BLYP predicts that AgLaBaS3 (space group Cmcm) (remark: doubtful: it includes the strain energy of another functional's geometry) has a formation energy of -1.81 eV/atom.
optB88-vdW gives ordered LiIn0.5Ga0.5Te2 (space group I-4) (remark: doubtful: it includes the strain energy of another functional's geometry) a formation energy of -0.64 eV/atom.
optB88-vdW predicts that Ca2Pt3Sn (space group R-3m) (remark: doubtful: it includes the strain energy of another functional's geometry) has a formation energy of -0.96 eV/atom.
TPSS gives tetragonal yttrium niobate (space group I41/a) (remark: doubtful: it includes the strain energy of another functional's geometry) a formation energy of -3.09 eV/atom.
r²SCAN gives BaSr2Te3 (space group P-3m1) a formation energy of -2.06 eV/atom.
optB88-vdW predicts that Cd2MgSSe2 (space group Immm) (remark: doubtful: it includes the strain energy of another functional's geometry) has a formation energy of -0.83 eV/atom.
LDA gives CuNa2TlO2 (space group I4mm) (remark: doubtful: it includes the strain energy of another functional's geometry) a formation energy of -1.06 eV/atom.
PBEsol gives V3WN4 (space group P3m1) a formation energy of -0.78 eV/atom.
r²SCAN+D3(BJ)-ATM gives BiBa2Cs2Sb (space group P-4m2) a formation energy of -0.81 eV/atom.
PBEsol gives SnAlRe (space group I4mm) a formation energy of -0.03 eV/atom.
PBEsol gives PtIrW2 (space group Pmmm) a formation energy of -0.27 eV/atom.
LDA gives Mn7TiGe4 (space group C2/m) (remark: doubtful: it includes the strain energy of another functional's geometry) a formation energy of -0.11 eV/atom.